Calculated properties

formula, symmetry, system, functional, remark, result, measured
tetragonal PdTaV, P4mm, at 4.5 GPa, DFT (PBEsol), -, mean atomic volume 14.8 Å3/atom, -
trigonal AgO2Sc, P3m1, -, HSE06 hybrid DFT, -, D_calc 5.832 g/cm^3; mean nearest-neighbor separation 2.120 Å; unit-cell parameter a 3.190 Å; c-axis lattice parameter 5.970 Å; mean first-shell distance at the O site 2.244 Å, -
orthorhombic CuF4Fe, Pbcn, -, PBE+U, -, net spin moment 0.00 μB/atom, -
orthorhombic K3Se3TaTe, Cmc21, -, DFT (PBEsol), -, calculated minimum direct band gap 1.703 eV, -
δ′-dititanium nitride, I41/amd, +2.4% uniaxial strain along [001], r2SCAN meta-GGA, -, density of electronic states g(E) within roughly 0.2 eV on either side of the Fermi level 0.404 states/eV per atom; energy relative to the unstrained structure 5.903 meV/atom; longitudinal stress in uniaxial tension (+) or compression (−) 6.560 GPa, -
ordered ReO3-type F6FeZr, -, -, v2-sregTM, -, density of electronic states g(E) within roughly 0.4 eV on either side of the Fermi level 0.505 states/eV per atom; spin polarization near the Fermi level -100 %; largest local magnetic moment (spin contribution) 3.725 Bohr magnetons, -
cubic FeInIr2, Fm-3m, -, DFT (PBEsol), -, net spin moment 1.08 μB/atom, -
Hf2AlSi2, Immm, -, PET-OMat-S (machine-learned potential), without LO-TO splitting, top zone-centre optical mode 460 cm^-1, -
cubic LaZr, Pm-3m, -, AM05, doubtful, density of electronic states g(E) within roughly 0.2 eV on either side of the Fermi level 1.434 states/eV per atom; average Fermi velocity 3.185 10⁵ m/s, -
VNi6Si, P4/mmm, -, MACE-MPA-0 (machine-learned potential), -, mean atomic volume 11.0 Å3/atom, -
monoclinic Se6TaTi2, C2/m, on the lattice of TaSn2Se6, r²SCAN+D3(BJ), -, calculated band gap 0.00 eV, -
rhombohedral BiCa2O6Sb, R-3, -, HSE06 hybrid DFT, -, unit-cell parameter a 5.868 Å; c-axis lattice parameter 14.17 Å; D_calc 5.975 g/cm^3; mean nearest-neighbor separation 2.096 Å, -
Li2PbMnCl6, P-1, spins up-up-down, DFT (PBEsol), -, largest local magnetic moment (spin contribution) 4.277 Bohr magnetons; energy difference ΔE with respect to the FM-initialised solution -3.800 meV per Mn atom, -
tetragonal Sn3Ta5, I4/mcm, -, DFT (PBEsol), "doubtful: the average over energy may be far from the value at the Fermi level itself, and can even change the other way", density of electronic states g(E) within roughly 0.4 eV on either side of the Fermi level 0.567 states/eV per atom, -
rhombohedral Ag4Cl5Cu, R3m, +0.8% biaxial strain in the (0001) plane, HSE06 hybrid DFT, -, calculated minimum direct band gap 2.079 eV; energy relative to the unstrained structure 0.239 meV/atom; average in-plane stress (tensile positive) 0.232 GPa, -
rhombohedral BaBi2HfO6, R3, on the lattice of SrBi2HfO6, r2SCAN meta-GGA, -, calculated band gap 3.31 eV, -
rhombohedral ordered GaP0.8Sb0.2, R3m, -, r2SCAN meta-GGA, -, mean atomic volume 21.8 Å3/atom, -
orthorhombic Cu2Nb, Immm, -, r2SCAN meta-GGA, -, frequency of the lowest Γ-point optical mode (negative values denote imaginary frequencies) 130.4 cm^-1, -
orthorhombic Hf4MgN5, Immm, -, r2SCAN meta-GGA, -, D_calc 11.81 g/cm^3; mean nearest-neighbor separation 2.240 Å; unit-cell parameter a 3.186 Å; cell length b 4.484 Å; c-axis lattice parameter 15.91 Å; mean bond length between the Hf site and its 6 nearest neighbours 2.249 Å, -
CoNi5S8, F-43m, -, mBEEF, doubtful: it includes the strain energy of another functional's geometry, enthalpy of formation -0.35 eV atom⁻¹, -
tetragonal magnesium boron nitride, P4/mmm, -, HSE06 hybrid DFT, -, unit-cell parameter a 3.076 Å; c-axis lattice parameter 7.859 Å; D_calc 2.808 g/cm^3; mean nearest-neighbor separation 1.747 Å; shortest Mg–X distance (X in the first shell) 2.015 Å; maximum first-shell bond length around magnesium 2.250 Å, "Mg3BN3 (hexagonal, Mg3BN3(I), low-pressure phase, P63/mmc): density 2.39 g/cm³"
triclinic C5H4P2O3Se2, P-1, -, rVV10, doubtful: the cell isn't fully relaxed, frequency of the lowest Γ-point optical mode (negative values denote imaginary frequencies) 23.55 cm^-1, -
cubic CuV3, Pm-3m, -, DFT (PBEsol), -, mean atomic volume 12.7 Å3/atom, -
cubic CsPbBr3, Pm-3m, -, PBEsol+D3(BJ), doubtful: it includes the strain energy of another functional's geometry, enthalpy of formation -1.51 eV atom⁻¹, -
orthorhombic GeLuNO2, Imma, -, r2SCAN meta-GGA, -, D_calc 9.235 g/cm^3; mean nearest-neighbor separation 1.991 Å; unit-cell parameter a 5.269 Å; cell length b 7.397 Å; c-axis lattice parameter 5.418 Å; mean bond length between the Lu site and its 5 nearest neighbours 2.314 Å, -
cubic Co7In, Fm-3m, at 7.5 GPa, DFT-LDA, -, density of electronic states g(E) within roughly 0.2 eV on either side of the Fermi level 1.595 states/eV per atom; spin polarization near the Fermi level -61.54 %; largest local magnetic moment (spin contribution) 1.409 Bohr magnetons, -
tetragonal CoFe4Ge2Ir, P-4m2, -, HISS, -, net spin moment 1.54 μB/atom, -
monoclinic AsCdI, P21/m, -, r²SCAN+D3(BJ), -, bulk modulus K 21 GPa, -
hexagonal tungsten carbide, -, +1.5% biaxial strain in the (11-20) plane, r2SCAN meta-GGA, -, strain perpendicular to the (11-20) plane -0.771 %, -
Pt2Cu2Zn, R-3m, -, r2SCAN meta-GGA, -, enthalpy of formation -0.11 eV atom⁻¹, -
orthorhombic C6H10N2O4, Ibam, at 4.5 GPa, rVV10, -, frequency of the lowest Γ-point optical mode (negative values denote imaginary frequencies) 89.39 cm^-1, -
Ti2RhNiAg2Al2, P4mm, -, rev-vdW-DF2, -, density of electronic states g(E) within roughly 0.4 eV on either side of the Fermi level 0.587 states/eV per atom, -